First-principles data

compound & symmetry & functional & theoretical least direct gap [eV] \\
\hline
trigonal SrYMgZr$_{2}$N$_{5}$ & P3m1, #156 & HSE & 1.94 \\